Simulation summary

TiFe₂Co in F4̄3m, cubic; r2SCAN meta-GGA; magnetization 1.20 T; spin polarization at the Fermi level 22 %
K4Np3MoO12 in C2/m; r2SCAN+U; magnetization 0.20 T